With PBEsol, we obtain for BaZnSeTe [R3m] a ρ of 5.836 g/cm^3, an average nearest-neighbour interatomic distance of 2.925 angstrom, an a-axis lattice constant of 4.365 angstrom, a length of lattice vector c of 21.17 angstrom and an average distance from the Ba site to its 6 nearest neighbors of 3.319 angstrom. With SevenNet-0 (machine-learned potential), we obtain for Si2GeO6 [C2] (+3.6% biaxial strain in the (001) plane, other dimensions held) a strain energy Es of 8.090 meV/atom and an avg. in-plane stress (+ = tension) of 2.437 GPa.